Calculated properties

[r2SCAN] sodium tungsten oxide Na₆WO₆ in R-3, at T = 300 K: median free path (heat carriers) = 18 nm, median speed (heat carriers) = 3.0 km/s, median lifetime (heat carriers) = 5.7 ps